{"compound": "zinc blende SiGe", "space_group": "F-43m", "system": "Cr_Si defect, atomically ordered alloy, net magnetization 2 μB/cell (q = 0), 3 μB/cell (q = -1)", "method": "DD-r2SCAN", "remark": "may be a broken-symmetry spin state; such values missed their lab check", "relaxation energy in charge state 0, from the equilibrium geometry of charge state -1 [eV]": 0.13, "electron–phonon coupling strength (Huang–Rhys factor) in charge state 0, from the geometry of charge state -1": 10, "accepting-mode phonon energy ħΩ for charge state 0, along the 0/-1 configuration coordinate [meV]": 13, "relaxation energy in charge state -1, from the equilibrium geometry of charge state 0 [eV]": 0.12, "electron–phonon coupling strength (Huang–Rhys factor) in charge state -1, from the geometry of charge state 0": 9.7, "accepting-mode phonon energy ħΩ for charge state -1, along the 0/-1 configuration coordinate [meV]": 12}
{"compound": "amorphous Ga2O3 (a-Ga2O3)", "system": "H atom (of a hydroxyl; nearest O at 0.985 and 1.97 Å; its O has Ga at 1.89 Å (which has 4 O), Ga at 1.99 Å (5 O)) at interstitial H (charge +1; as a hydroxyl; nearest metals Ga at 2.4 Å, Ga at 2.5 Å, Ga at 2.8 Å, Ga at 3.3 Å and Ga at 3.3 Å)", "method": "HSE06 on r2SCAN geometries", "remark": "such values missed their lab check, which had only other elements; a learned potential made the glass; includes a lasting rearrangement of the glass", "C_Q (e²qQ/h) of ²H [MHz]": 0.236, "η (EFG)": 0.09}
{"compound": "short-circuited Ta(110)/wurtzite GaN(0001)/Ta(110) capacitor", "system": "8 cation planes thick, bcc Ta strained to fit the film, single domain, planes counted from the interface that the polarization points away from", "method": "r2SCAN+rVV10", "remark": "not checked against measurements; an interface reacted", "DOS at the Fermi level in cation layer 1 [per eV per cation]": 0.071, "DOS at the Fermi level in cation layer 2 [per eV per cation]": 0.0076, "DOS at the Fermi level in cation layer 3 [per eV per cation]": 0.0016, "DOS at the Fermi level in cation layer 4 [per eV per cation]": 0.00055, "DOS at the Fermi level in cation layer 5 [per eV per cation]": 0.00093, "DOS at the Fermi level in cation layer 6 [per eV per cation]": 0.0055}
{"compound": "gaseous ReH4⁺", "system": "triplet, cation of: rhenium tetrahydride", "method": "ωB97X-D3(BJ)", "Re partial atomic charge (Hirshfeld) [e]": 0.86, "Hirshfeld atomic charge of each H [e]": 0.04, "Hirshfeld spin population ρ_spin(Re)": 1.97, "Hirshfeld spin population ρ_spin of each H": 0.01}
{"compound": "3C-SiC", "space_group": "F-43m", "system": "interstitial Ti, with the pure elements as reservoirs", "method": "hybrid DFT (HSE06)", "remark": "a lower state may be missing; a hybrid suits this metal reservoir poorly; not checked against measurements", "defect formation energy at the valence band maximum (q = 0) [eV]": 7.09}
{"compound": "freestanding (10-10)-oriented film of wurtzite AlN (P63mc, 6 cation layers thick)", "system": "zero adsorbate coverage", "method": "r2SCAN+rVV10", "remark": "not checked against measurements", "average bond length of 3-fold coordinated surface N [angstrom]": 1.80, "average Bader charge of 3-fold coordinated surface N [e]": -2.33, "average bond length of 4-fold coordinated surface N [angstrom]": 1.88, "average Bader charge of 4-fold coordinated surface N [e]": -2.43}
{"compound": "a-Ta2O5 slab with 4.7 surface OH per nm²", "system": "reaction O-H* + HfCp2Cl2 → O-Hf(C5H5)2Cl* + HCl (HfCp2Cl2 = dichlorobis(cyclopentadienyl)hafnium), supercell area of 1.27 nm²", "method": "ωB97M-V//r2SCAN+rVV10", "remark": "not checked against measurements; one patch of a glass that a learned potential made; the slab has a lower form", "final-state energy with products adsorbed, relative to reactants at infinite separation [eV]": -0.98, "overall reaction energy, separated reactants to separated products [eV]": -0.60, "energy of the separated products relative to the separated reactants, with surface annealing [eV]": -0.72, "gaseous product desorption energy [eV]": 0.38}
{"compound": "N penetration TS at IrSi(011) (Si-terminated)", "system": "axes b < a < c, 1.3 N atoms/nm², between its most stable site up to 2.15 Å deep and that 2.15 to 4.3 Å deep", "method": "rev-vdW-DF2", "remark": "a whole plane shifted sideways, so it may depend on the slab's size", "Δr_max (host atoms) [angstrom]": 0.87, "lattice distortion energy of the host [eV]": 2.13}
{"compound": "Ir(111) surface with a 1/4 ML (2×2) oxygen overlayer in fcc hollow sites", "system": "C atom (in C9H15Pt; bonded to 3 C and Pt) of the adsorbed product of the step Pt(MeCp)Me3 → C9H15Pt* + H* (Pt(MeCp)Me3 dissociates at a C-H bond of the ring's methyl), adsorbate coverage of 0.98 per nm²", "method": "r2SCAN ΔSCF on r2SCAN+rVV10 geometries", "remark": "its lab check passed, but had no case like this; the product may have lower forms", "C 1s binding energy (referenced to the Fermi level, calibrated to one measured line) [eV]": 284.53}
{"compound": "monoclinic hafnium oxide", "space_group": "P2_1/c", "system": "F_O–F_i center, charge +1, spin 1/2, on the O site with 3 Hf at a mean 2.08 Å, about C1 symmetry, nucleus: Hf with 7 O at 2.04 to 2.24 Å, 4.24 Å from the atom with the most spin", "method": "r2SCAN on HSE06 geometries", "remark": "a lower, rearranged state exists", "N↑ − N↓ in the atom's Voronoi cell [electrons]": 0.006}
{"compound": "RuO(tmm) adsorbed on Ru(10-11)", "system": "tmm: trimethylenemethane", "method": "rev-vdW-DF2", "net adsorbate charge (Bader partitioning of the electron density) [e]": -1.00, "adsorbate-induced work function change, one adsorbate per 0.93 nm² [eV]": -0.75, "highest harmonic wavenumber of the adsorbate [cm⁻¹]": 3016}
{"compound": "aqueous-phase silicon–oxygen bond scission by HF with H3O⁺ participation in silicon oxynitride modeled as the SiF3-OSi(NH2)3 cluster", "system": "associative reaction path, 1 M etchant as a preformed complex, 3 added explicit waters", "method": "ωB97M-V/C-PCM//B3LYP-D4", "remark": "this method missed its lab check", "G(TS4) − G(separated reactants) for Si–O cleavage with H transfer at 25 °C [kJ mol⁻¹]": -31.2, "ΔG of the product complex vs. separated reactants (25 °C) [kJ mol⁻¹]": -56.1}
{"compound": "ZrO2 (Pca2₁) doped with Ti at 6.25% of the cation sublattice", "system": "epitaxially strained to the (111) plane of the polar phase at +2% biaxial strain, in its own lowest-energy orientation, single Zr30Ti2O64 SQS", "method": "DFT-LDA", "remark": "not checked against measurements", "energy relative to the polar o-phase (Pca2_1) film [meV per formula unit]": 0.0}
{"compound": "*CH3Br → *CH3 + *Br on NbSi2(10-12) (Si-terminated)", "method": "r2SCAN+rVV10//rev-vdW-DF2", "remark": "the same calculation in rev-vdW-DF2 missed its lab check", "forward barrier Ea,fwd, referenced to the adsorbed reactant [eV]": 0.79, "transition-state energy referenced to the vapor-phase reactant [eV]": 0.24}
{"compound": "water-induced Si–Si bond scission in the SiH(SiH3)2-SiH3 cluster model of silicon in aqueous solution", "system": "direct pathway with no adduct intermediate, in pure water, 3 extra water molecules treated explicitly", "method": "ωB97M-V/SMD//B3LYP-D4", "remark": "this method missed its lab check; the change with temperature is unreliable", "ΔG‡(80 °C, largest rise from reactants or any earlier minimum) [kJ mol⁻¹]": 149.2, "lg(k/s⁻¹) per bond from Eyring theory in pure H2O at 80 °C": -9.2, "ΔG‡(160 °C, largest rise from reactants or any earlier minimum) [kJ mol⁻¹]": 160.9, "lg(k/s⁻¹) per bond from Eyring theory in pure H2O at 160 °C": -6.4}
{"compound": "CuAu-ordered AlGaAs2", "system": "Hf_Ga defect, atomically ordered alloy, each species in equilibrium with its pure elemental phase", "method": "rev-vdW-DF2 with HSE06 band edges", "remark": "not checked against measurements", "E_form (EF at midgap) [eV]": 0.79, "lowest-formation-energy charge state at midgap [e]": 1}
{"compound": "undoped tetragonal HfO2 (P42/nmc) with charge-uncompensated vacancies on 3.12% of O sites", "system": "Hf32O62 supercell, cell shape and volume relaxed to zero stress", "method": "hybrid DFT (HSE06)", "remark": "not checked against measurements", "mean optical dielectric constant": 4.77}
{"compound": "α-quartz SiO2", "space_group": "P3221", "system": "B on Si's site next to interstitial Cu, charge -1, spin 1/2, about C2 symmetry, nucleus: O with 1 B at 1.51 Å, 1 Si at 1.61 Å and 1 Cu at 2.07 Å, 2.07 Å from the atom with the most spin, mean of 2 alike", "method": "PBEsol on HSE06 geometries", "remark": "this charge is never the stable one", "¹⁷O Fermi contact term [MHz]": -16.7, "¹⁷O dipolar hyperfine coupling T (A∥ = a_iso + 2T) [MHz]": -2.75, "¹⁷O quadrupole coupling constant [MHz]": -5.35, "N↑ − N↓ in the atom's Voronoi cell [electrons]": 0.019}
{"compound": "β-Si3N4(0001) bearing 6.0 NH2 groups and 6.0 NH groups per nm²", "system": "reaction N-MoCl4* + NH3 → N-MoCl3(NH2)* + HCl (co-reactant's ligand exchange; following N-H* + MoCl5 → N-MoCl4* + HCl; the grafted Mo is bonded to one N of the surface; one surface proton has also moved), surface supercell of 1.50 nm²", "method": "transition-state theory on r2SCAN+rVV10", "remark": "this method missed its lab check on barriers; the products lie above the transition state", "log10(rate/s⁻¹) per free site from the gas at 1 Torr, 200 °C": -1.4, "log10(rate/s⁻¹) per free site from the gas at 1 Torr, 300 °C": -0.5, "log10(rate/s⁻¹) per free site from the gas at 1 Torr, 400 °C": 0.1, "log10(k/s⁻¹) from the adsorbed state at 100 °C": -3.2, "log10(k/s⁻¹) from the adsorbed state at 200 °C": 0.3, "log10(k/s⁻¹) from the adsorbed state at 300 °C": 2.6}
{"compound": "clean W(110) surface", "system": "reaction [C6H5N]H* + Hf(MeCp)2Me(OMe) → [C6H5N]Hf(MeCp)2(OMe)* + CH4 (Hf(MeCp)2Me(OMe) = methoxo(methyl)bis(methylcyclopentadienyl)hafnium) at a full inhibitor layer of aniline (bound by aniline → C6H6N* + ½ H2; 2.0 per nm²), lateral cell area 1.48 nm², under 10 Pa of gas", "method": "transition-state theory on rev-vdW-DF2//r2SCAN+rVV10", "remark": "not checked against measurements; a spectator ligand has slipped on or left its metal; with estimated vibrations", "log₁₀ of the net reaction rate per surface site (s⁻¹) at 150 °C, side reactions ignored": -7.6, "log₁₀ of the net reaction rate per surface site (s⁻¹) at 250 °C, side reactions ignored": -7.0, "log₁₀ of the net reaction rate per surface site (s⁻¹) at 350 °C, side reactions ignored": -6.5}
{"compound": "TiN(111) covered by 2/3 ML O + 1/3 ML OH, both on the N sites that continue the bulk lattice", "system": "F atom (bonded to C; one of 6 alike) of intact adsorbed hexafluoroacetylacetone (enol), adsorbate coverage of 1.08 per nm²", "method": "RPBE ΔSCF on r2SCAN+rVV10 geometries", "remark": "not checked against measurements; an idealized termination; a bond of the surface opens", "core-level F 1s binding-energy shift (relative to F bonded to C in gaseous Hhfac, 1.34 Å from its heavy neighbour, after adding the adsorbate-free surface's work function) [eV]": -2.99}
{"compound": "an isolated pair of neutral Mg and S atoms", "system": "lowest electronic state found", "method": "scalar-relativistic r2SCAN", "ε_HOMO(R = 0.125 Å) [eV]": -3.85, "ε_HOMO(R = 0.15 Å) [eV]": -4.19, "ε_HOMO(R = 0.2 Å) [eV]": -4.70, "ε_HOMO(R = 0.25 Å) [eV]": -5.11, "ε_HOMO(R = 0.3 Å) [eV]": -5.27, "ε_HOMO(R = 0.35 Å) [eV]": -5.05}
{"compound": "charge-compensated Ba-doped tetragonal ZrO2 (P42/nmc) with Ba on 3.12% of cation sites and vacancies on 1.56% of O sites", "system": "zero stress, one Zr31BaO63 special quasirandom structure (SQS)", "method": "r2SCAN+rVV10", "remark": "not checked against measurements", "pseudocubic short-axis length [angstrom]": 5.107, "intermediate pseudocubic lattice parameter [angstrom]": 5.108, "pseudocubic long-axis length [angstrom]": 5.217}
{"compound": "wurtzite AlN with Li on 4.17% of the cation sites and Hf on 8.33% of the cation sites", "system": "stress-free, one quasi-random Al42Hf4Li2N48 cell", "method": "DFT-LDA", "ε⊥^S (static, E ⊥ c)": 8.67, "clamped static relative permittivity along the c axis": 10.93}